Calculated properties

alpha-quartz SiO2 (P3221), C on Si's site next to F on O's site, charge 0, spin 1/2, about C1 symmetry, nucleus: O with 1 C at 1.37 Å and 1 Si at 1.64 Å, 1.37 Å from the atom with the most spin by DFT-HSE06 => ¹⁷O A_iso -8.31 MHz, axial component of the ¹⁷O hyperfine tensor, (A∥ − A_iso)/2 -17.3 MHz, electric quadrupole interaction constant eQV_zz/h of O-17 -9.23 MHz, asymmetry parameter η 0.46, site spin magnetisation (Voronoi-cell integration) 0.090 electrons, net s-electron spin within the atom's projector augmented-wave sphere 0.001 electrons